compound; space group; case; method; remark; result
Co4Ni15Ge; P4/mmm; interstitial Cl; r2SCAN meta-GGA; with the framework broken; binding energy of one added Cl atom -4.39 eV
tetragonal CoAl5; I4/mcm, no. 140; Cl interstitial (Cl_i); r2SCAN meta-GGA; -; "binding energy of one added Cl atom -0.76 eV; volume that one added Cl atom takes up 18.1 Å³; change of the cell's net moment with one Cl atom added 0.00 μB"
orthorhombic Nb3N; Pnma, no. 62; Cl interstitial (Cl_i); r2SCAN meta-GGA; -; "binding energy of one added Cl atom -1.28 eV; volume that one added Cl atom takes up 13.0 Å³; change of the cell's net moment with one Cl atom added 0.00 μB"
hexagonal Cu2ZrSn; P63/mmc, no. 194; Cl interstitial (Cl_i); r2SCAN meta-GGA; with the framework broken; binding energy of one added Cl atom -1.05 eV
SrAl2O4; P63; interstitial Cl; r2SCAN meta-GGA; -; "binding energy of one added Cl atom -1.13 eV; volume that one added Cl atom takes up 5.7 Å³; change of the cell's net moment with one Cl atom added 1 μB"
Ta3Ge; P42/n; interstitial Cl; r2SCAN meta-GGA; -; "binding energy of one added Cl atom -2.63 eV; volume that one added Cl atom takes up 15.3 Å³; change of the cell's net moment with one Cl atom added 0.00 μB"
C40 NbSi2; -; Cl interstitial (Cl_i); r2SCAN meta-GGA; with the framework broken; binding energy of one added Cl atom -5.55 eV
tetragonal ZrNi2Si2; I4/mmm, no. 139; Cl interstitial (Cl_i); r2SCAN meta-GGA; sensitive to the k-mesh; binding energy of one added Cl atom -5.00 eV
rhombohedral CuGe64; R-3m, no. 166; Cl interstitial (Cl_i); r2SCAN meta-GGA; with the framework broken; binding energy of one added Cl atom -1.45 eV
cubic HfNb3C4; Pm-3m, no. 221; Cl interstitial (Cl_i); r2SCAN meta-GGA; with one C atom pushed out of its site, with the framework broken; binding energy of one added Cl atom -4.54 eV
monoclinic Ta5Rh; C2/m, no. 12; Cl interstitial (Cl_i); r2SCAN meta-GGA; -; "binding energy of one added Cl atom -3.09 eV; volume that one added Cl atom takes up 19.2 Å³; change of the cell's net moment with one Cl atom added 0.00 μB"
orthorhombic MgZr3O; Cmcm, no. 63; Cl interstitial (Cl_i); r2SCAN meta-GGA; -; "binding energy of one added Cl atom 0.78 eV; volume that one added Cl atom takes up 17.4 Å³; change of the cell's net moment with one Cl atom added 0.00 μB"
tetragonal ScPd15Cu4; P4/mmm, no. 123; Cl interstitial (Cl_i); r2SCAN meta-GGA; with the framework broken; binding energy of one added Cl atom -2.38 eV
tetragonal Ti5Si2Sb; I4/mcm, no. 140; Cl interstitial (Cl_i); r2SCAN meta-GGA; -; "binding energy of one added Cl atom 0.67 eV; volume that one added Cl atom takes up 17.0 Å³; change of the cell's net moment with one Cl atom added 0.00 μB"
MgCd3Te4; P-43m; interstitial Cl; r²SCAN+rVV10; -; "binding energy of one added Cl atom -0.19 eV; volume that one added Cl atom takes up 19.5 Å³; change of the cell's net moment with one Cl atom added 0.00 μB"
orthorhombic TiV3C; Pnma, no. 62; Cl interstitial (Cl_i); r2SCAN meta-GGA; in a cell of 40 atoms; "binding energy of one added Cl atom 0.23 eV; volume that one added Cl atom takes up 14.7 Å³"
tetragonal Ni2B; I4/mcm, no. 140; Cl interstitial (Cl_i); r2SCAN meta-GGA; with the framework broken; binding energy of one added Cl atom -7.19 eV
Hf5Al2C3; R-3m; interstitial Cl; r2SCAN meta-GGA; -; "binding energy of one added Cl atom 0.27 eV; volume that one added Cl atom takes up 13.4 Å³; change of the cell's net moment with one Cl atom added 0.00 μB"
monoclinic Hf5O2N5; C2/m, no. 12; Cl interstitial (Cl_i); r2SCAN meta-GGA; -; "binding energy of one added Cl atom -4.35 eV; volume that one added Cl atom takes up 16.5 Å³; change of the cell's net moment with one Cl atom added 0.00 μB"
rhombohedral ordered Hf0.5Zr0.5N; R-3m, no. 166; Cl interstitial (Cl_i); r2SCAN meta-GGA; with one N atom pushed out of its site, with the framework broken; binding energy of one added Cl atom -6.45 eV
tetragonal Hf3Si; P42/n, no. 86; Cl interstitial (Cl_i); r2SCAN meta-GGA; -; "binding energy of one added Cl atom 0.54 eV; volume that one added Cl atom takes up 13.9 Å³; change of the cell's net moment with one Cl atom added 0.00 μB"
monoclinic Sr2Pd6Ge; C2/m, no. 12; Cl interstitial (Cl_i); r2SCAN meta-GGA; -; "binding energy of one added Cl atom 0.07 eV; volume that one added Cl atom takes up 28.4 Å³; change of the cell's net moment with one Cl atom added 0.00 μB"
tetragonal CoNiSi4; P4/mmm, no. 123; Cl interstitial (Cl_i); r2SCAN meta-GGA; with the framework broken; binding energy of one added Cl atom -5.28 eV
hexagonal close-packed Ni; -; Cl interstitial (Cl_i); r2SCAN meta-GGA; -; "binding energy of one added Cl atom -3.74 eV; volume that one added Cl atom takes up 20.3 Å³; change of the cell's net moment with one Cl atom added -1.05 μB"
triclinic Sr5La5CuNi4O20; P1, no. 1; Cl interstitial (Cl_i); r2SCAN meta-GGA; with one O atom pushed out of its site; "binding energy of one added Cl atom -2.95 eV; volume that one added Cl atom takes up 22.2 Å³"
trigonal ordered ZnTe0.8Se0.2; P3m1, no. 156; Cl interstitial (Cl_i); r²SCAN+rVV10; may include the filling of a band; binding energy of one added Cl atom -0.88 eV
orthorhombic Ti3ZnN; Cmcm, no. 63; Cl interstitial (Cl_i); r2SCAN meta-GGA; with one N atom pushed out of its site, with the framework broken; binding energy of one added Cl atom -1.48 eV
monoclinic Ba2Pd9Sb3; C2/c, no. 15; Cl interstitial (Cl_i); r2SCAN meta-GGA; -; "binding energy of one added Cl atom 0.67 eV; volume that one added Cl atom takes up 24.1 Å³; change of the cell's net moment with one Cl atom added 0.00 μB"
triclinic BaDyFe4O7; P1, no. 1; Cl interstitial (Cl_i); r²SCAN+U; 4f moments left out; "binding energy of one added Cl atom 0.75 eV; volume that one added Cl atom takes up 19.0 Å³; change of the cell's net moment with one Cl atom added -1 μB"
tetragonal Cu3SbTe4; I-42m, no. 121; Cl interstitial (Cl_i); r²SCAN+rVV10; -; "binding energy of one added Cl atom -0.26 eV; volume that one added Cl atom takes up 23.6 Å³; change of the cell's net moment with one Cl atom added 0.00 μB"
monoclinic Co6Al19; C2/m, no. 12; Cl interstitial (Cl_i); r2SCAN meta-GGA; with one Al atom pushed out of its site, with the framework broken; binding energy of one added Cl atom -0.39 eV
CoNi3Si4; P21/m; interstitial Cl; r2SCAN meta-GGA; with the framework broken; binding energy of one added Cl atom -4.56 eV